First-principles data

compound  system  theory  remark  peak cross-section of the O K-edge absorption (1st of 5 peaks) [Mb]  peak cross-section of the O K-edge absorption (2nd of 5 peaks) [Mb]  peak cross-section of the O K-edge absorption (3rd of 5 peaks) [Mb]  peak cross-section of the O K-edge absorption (4th of 5 peaks) [Mb]  peak cross-section of the O K-edge absorption (5th of 5 peaks) [Mb]
a-InGaZnO4 (cooling rate 3 K/ps)  O atom (neighbours Zn at 1.91 Å (which has 4 O), Zn at 1.97 Å (4 O), In at 2.02 Å (6 O)), quench 2, defect-free, rearranged to lower energy, 1 eV broadening, energies calibrated to expt. ZnO peak  r²SCAN with half a core hole  not checked against measurements; a learned potential made the glass  0.98  0.86  0.85  0.54  0.44